{"compound": "Sb2SeTe2", "system": "freestanding sheet, +1% biaxial strain in its plane", "method": "HSE06@PBE", "remark": "doubtful", "conduction band minimum below the vacuum level [eV]": 4.2}
{"compound": "magnesium oxide", "system": "freestanding sheet", "method": "PBEsol", "conduction band minimum below the vacuum level [eV]": 2.0}
{"compound": "tungsten disulfide", "system": "freestanding sheet, +0.5% uniaxial strain in its plane, at right angles to a shortest lattice vector", "method": "PBE", "conduction band minimum below the vacuum level [eV]": 3.9}
{"compound": "SnS2", "system": "sheet, +3% biaxial strain in its plane", "method": "r2SCAN", "conduction band minimum below the vacuum level [eV]": 5.3}